Simulation summary

Task: estimate the PBEsol result for a Ge atom occupying a Sn lattice site (GeSn) in Pd5SnP in P4/mmm, No. 123 (1 in every 4 substituted).
Answer: density of states within about 0.4 eV of the Fermi level 0.404 states/eV per atom

Q: What does vdW-DF2 give for a Sb atom occupying a Bi lattice site (SbBi) in CaBi2O4 in C2/m, No. 12 (1 in every 8 substituted) (remark: doubtful: it includes the strain energy of another functional's geometry)?
A: The substitution energy is 0.1 eV.

Q: What does r²SCAN+SOC give for the (010) surface of CaAgGe2 in P21/m (8.5 Å film)?
A: The density of states within about 0.2 eV of the Fermi level is 0.434 states/eV per atom.

Task: estimate the HSE06+D3(BJ) result for Pb substituting for Sb (site 2 of 4) in Bi2Sb4Te9 in P3m1 (1 in 12).
Answer: calculated widest gap near the Fermi level 0.257 eV and calculated gap between filled and empty levels 0.000 eV

Q: What does PBEsol give for the (1 1 0) La4PdAg3 surface in P4/mmm, No. 123 (slab thickness = 7.9 Å)?
A: The surface energy is 0.9 J/m².

Task: estimate the r2SCAN result for the (010) surface of monoclinic ScOF in P21/c (5.1 Å film).
Answer: electron affinity 0.9 eV

Q: What does HSE06 give for Sc4Sb3AsO12 in R3m?
A: The volume is 15 Å³ per atom.

Q: What does MACE-MPA-0 (machine-learned potential) give for a Se atom occupying a S lattice site (SeS) (3-fold site) in Tl2Cu2ZrS4 in P-1, No. 2 (1 in every 12 substituted)?
A: The substitution energy is 0.2 eV.

Task: estimate the PBEsol result for a neutral vacant vanadium site (Va_{V}) (next to 4 Mo and 4 V) in V3Mo in Fm-3m, No. 225 (32-site supercell).
Answer: density of states within about 0.4 eV of the Fermi level 1.271 states/eV per atom

Task: estimate the rMS-RPBEl result for a neutral vacant Ga site (VGa) (site 3 of 6) in InGa6AsSb6 in P1, No. 1 (42 atoms per supercell, pure elements as reference) (remark: doubtful: it includes the strain energy of another functional's geometry).
Answer: defect formation energy 2.1 eV

Q: What does MVS give for a neutral vacant Ti site (VTi) (site 1 of 2) in Ti4SnBiN2 in P-6m2, No. 187 (32-site supercell)?
A: The density of states within about 0.4 eV of the Fermi level is 0.601 states/eV per atom.

Task: estimate the PBEsol result for the (101) surface of Hf4FePt in P4/mcc (4.2 Å film).
Answer: surface energy 2.0 J/m²